Within r²SCAN, MoAsP (space group Pmc21) (1 + 1 superlattice) is found to have a mean interatomic distance between phosphorus and its 4 nearest neighbouring atoms of 2.445 Å.

Th₂CuAgAsPO₂ (space group No. 25) (1 + 1 superlattice) was studied in r²SCAN, where its mean interatomic distance between phosphorus and its 4 nearest neighbouring atoms equals 2.509 Å.

InGa₃PNAs₂ (space group No. 6) (2 + 2 superlattice) was studied in r²SCAN, where its mean interatomic distance between phosphorus and its 4 nearest neighbouring atoms equals 2.379 Å and its mean interatomic distance between nitrogen and its 4 nearest neighbouring atoms equals 2.101 Å.